At the PET-OMat-S (machine-learned potential) level, monoclinic titanium iridium nickel silicide Ti2IrNiSi2 (space group P2_1/m) shows a lowest optical phonon frequency at Γ (imaginary shown as negative) of 95.69 cm⁻¹.